Calculated properties

r2SCAN run on Heusler AlMnPd2 (#225) finished: shear modulus = 42 GPa, elastic modulus = 115 GPa
r2SCAN run on Sr3Co(CN)3 (P63/m) finished: shear modulus = 28 GPa, elastic modulus = 73 GPa
r2SCAN run on Ga2FeHf6 (#189) finished: shear modulus = 58 GPa, elastic modulus = 150 GPa
r2SCAN run on SnNi2Ti2 (#136) finished: shear modulus = 80 GPa, elastic modulus = 205 GPa
r2SCAN run on SnThPo (#139) finished: shear modulus = 41 GPa, elastic modulus = 102 GPa
PBEsol run on alpha-Ta5Si3 (I4/mcm) finished: shear modulus = 122 GPa, elastic modulus = 311 GPa
r2SCAN run on Ta3Ga2 (P4132) finished: shear modulus = 98 GPa, elastic modulus = 249 GPa
r2SCAN+rVV10 run on Sc6GaS4 (Cmcm) finished: shear modulus = 52 GPa, elastic modulus = 133 GPa
r2SCAN+rVV10 run on Sc3Sb2S (#164) finished: shear modulus = 50 GPa, elastic modulus = 124 GPa
r2SCAN+rVV10 run on Al3MnTa2 (#166) finished: shear modulus = 128 GPa, elastic modulus = 304 GPa
r2SCAN+rVV10 run on NaSb (#14) finished: shear modulus = 11 GPa, elastic modulus = 29 GPa
r2SCAN run on Be2ZnTe3 (#9) finished: shear modulus = 36 GPa, elastic modulus = 88 GPa
r2SCAN run on Gd8Al7MoO24 (P-1) finished: shear modulus = 107 GPa, elastic modulus = 274 GPa
r2SCAN+rVV10 run on LaLiSb (#194) finished: shear modulus = 29 GPa, elastic modulus = 74 GPa
r2SCAN run on Ga2AgNaO4 (#82) finished: shear modulus = 30 GPa, elastic modulus = 81 GPa
r2SCAN+rVV10 run on Ni2La2Te (#194) finished: shear modulus = 20 GPa, elastic modulus = 55 GPa
r2SCAN run on L21 MnFe2Ge finished: shear modulus = 63 GPa, elastic modulus = 162 GPa
PBEsol run on Heusler VMn2Ge (#225) finished: shear modulus = 121 GPa, elastic modulus = 313 GPa
r2SCAN+U run on copper metaborate CuB2O4 finished: shear modulus = 114 GPa, elastic modulus = 286 GPa
r2SCAN run on MgCaSi2N4 (#82) finished: shear modulus = 86 GPa, elastic modulus = 218 GPa
r2SCAN run on Ba2YInTe5 (Cmc21) finished: shear modulus = 17 GPa, elastic modulus = 42 GPa
r2SCAN run on In2Cu2Se3S (#5) finished: shear modulus = 24 GPa, elastic modulus = 65 GPa
r2SCAN run on LiDy4Se5 (I4/m) finished: shear modulus = 43 GPa, elastic modulus = 108 GPa
r2SCAN run on Ga2ZnTi (#123) finished: shear modulus = 77 GPa, elastic modulus = 190 GPa
r2SCAN+U+rVV10 run on MgBi2O6 (#136) finished: shear modulus = 70 GPa, elastic modulus = 181 GPa
r2SCAN+rVV10 run on Ga4SbAs3 (P-43m) finished: shear modulus = 43 GPa, elastic modulus = 108 GPa
r2SCAN run on Al4Sb3N (#215) finished: shear modulus = 23 GPa, elastic modulus = 63 GPa
r2SCAN+rVV10 run on In9Ni2 (#191) finished: shear modulus = 32 GPa, elastic modulus = 80 GPa
r2SCAN run on SrIrTeO6 (P312) finished: shear modulus = 46 GPa, elastic modulus = 121 GPa
r2SCAN run on Sc2ZnO4 spinel finished: shear modulus = 80 GPa, elastic modulus = 207 GPa
r2SCAN run on Ga2CoGd (#65) finished: shear modulus = 48 GPa, elastic modulus = 122 GPa
r2SCAN+rVV10 run on Sc6SbSe4 (#63) finished: shear modulus = 39 GPa, elastic modulus = 102 GPa